Task: estimate the r2SCAN+rVV10 result for a Hf atom (bonded to 4 N, and to O of the surface) of intact adsorbed Hf(NEtMe)4 on clean MgO(100) (adsorbed at a surface density of 0.71 × 10¹⁴ per cm²).
Answer: length of the shortest hafnium–nitrogen bond 2.10 angstrom, length of the longest hafnium–nitrogen bond 2.16 angstrom, Hf–O bond length to the surface 2.24 angstrom and perpendicular height above the outermost heavy atom of the adsorbate-free substrate 2.6 angstrom